Computed values

When the γ-Bi2MoO6 (100) surface (top layer O (out of 3 O), then 2 O (out of 3 O) and O) is calculated with r2SCAN, the outward relaxation of surface O atoms relative to the slab center is -0.23 Å. We ran HSE06 on the monoclinic NiRe2O8 (001) surface (No. 12) (top layer O, then Re, from the bulk band edges) and found that its valence band maximum below the vacuum level is 9.40 eV. When V_As in orthorhombic As2SO6 (No. 18) (under the most favorable growth conditions for the defect) is calculated with r2SCAN+rVV10 with HSE06 band edges (remark: further charges may be stable), the formation energy at the VBM for charge state +1 is 3.33 eV, the formation energy at the VBM for charge state 0 is 4.48 eV, the formation energy at the VBM for charge state -1 is 5.78 eV, the formation energy at the VBM for charge state -2 is 7.17 eV and the formation energy at the VBM for charge state -3 is 10.21 eV. When the orthorhombic Ca4PNSe (110) surface (No. 63) (top layer half a layer of Ca, then Ca) is calculated with r2SCAN, the surface energy σ is 0.92 J/m^2. When the tetragonal V8Mn (310) surface (No. 139) (top layer half a layer of V2Mn, then 3 V) is calculated with r2SCAN, the local magnetic moment of the topmost Mn atoms is 3.64 μB and the local magnetic moment of the topmost V atoms is 1.40 μB. We ran HSE06 on P_Te-P_Te in ZnTe (remark: another spin is within 0.1 eV) and found that its defect magnetic moment μ in the q = 0 state is 0 μB. When a dilute Al impurity in tetragonal FeNi8 (No. 139) is calculated with r2SCAN (remark: it replaces Fe), the ΔH_sol at saturation is 0.25 eV and the volume change of the host lattice is 0.7 Å³ per solute atom. We ran r2SCAN on a random solid solution of Ni0.267Fe0.733B (No. 63) and found that its average magnitude of the local Fe spin moment (atomic spheres) is 1.88 μB.